DFT results

| compound | space group | case | functional | remark | result | experiment |
|---|---|---|---|---|---|---|
| SnAlScPbO6 | R3 | - | DFT (LDA) | doubtful: it includes the strain energy of another functional's geometry | heat of formation -2.64 eV/atom | - |
| (110) MoGeSi surface | I4mm | 11.5 Å slab | WC | - | calculated band gap 0.00 eV | - |
| (110) antifluorite dimagnesium stannide surface | Fm-3m | 9.5 Å slab | DFT-PBEsol | - | calculated band gap 0.28 eV | bulk Mg2Sn (Fm-3m): band gap = 0.36 eV (indirect) |
| L12 AuAg3 | Pm-3m | - | DFT-r2SCAN | - | N(E) within ~0.4 eV of EF 0.254 states/eV per atom | - |
| stannic selenide (SnSe2) | - | freestanding sheet | DFT-HSE06 | - | IP 6.46 eV | - |
| SnSi3Ge4 | Amm2 | Si_Sn^0, -2% biaxial strain in the (001) plane, 32-atom supercell | SCAN | - | calculated width of the largest electronic gap close to EF 0.264 eV; calculated HOMO-LUMO energy gap ΔEHL 0.264 eV | - |
| (11-20) CuAgI2 surface | P3m1 | 4.3 Å slab | DFT-PBE | - | IP 5.05 eV | - |
| GaAlCl6 | - | freestanding sheet | DFT-r2SCAN | - | calculated width of the largest electronic gap close to EF 4.558 eV; calculated HOMO-LUMO energy gap ΔEHL 4.558 eV | - |
| Al4As3Sb | R3m | C_As (site 2 of 3), site fraction 1/12 | DFT-PBE | doubtful: the moment doesn't fit the electron count, so bands are partly filled on this k-mesh | net magnetic moment of the simulation cell (spin only) 0.560 Bohr magnetons; highest spin moment of any atom 0.050 Bohr magnetons | - |
| Ga2In3P4As | Cm | Si_P (site 2 of 4), site fraction 1/12 | DFT-PBE | doubtful | net magnetic moment of the simulation cell (spin only) 0.053 Bohr magnetons; highest spin moment of any atom 0.003 Bohr magnetons | - |
| (010) Ga2AlInP4 surface | Cm | 5.9 Å slab | HSE06@PBE | - | calculated smallest direct gap 1.845 eV | - |
| bismuth oxyselenide (Bi2O2Se) | I4/mmm | Bi_Se^0, supercell size: 25 atoms, reference: pure elements | PBE+D3(BJ) | doubtful: it includes the strain energy of another functional's geometry | E_form 2.38 eV | - |
| (001) CrLi2O3 surface | C2/c | 4.7 Å slab | PBE+U | - | net magnetic moment μ 0.33 Bohr magnetons per atom | - |
| WMoSe4 | Pmmn | neutral W-on-Mo antisite, 24-atom cell, from the pure elements | r2SCAN+D3(BJ) | - | E_form 0.42 eV | - |
| Ta2ScLaO8 | P1 | N_O (site 3 of 8), site fraction 1/16 | DFT-PBEsol | - | net magnetic moment of the simulation cell (spin only) 1 Bohr magnetons; highest spin moment of any atom 0.463 Bohr magnetons | - |
| (010) AlGa3P2As2 surface | Cm | 6.0 Å slab | HSE06@PBE | - | E_vac − E_CBM 4.66 eV | - |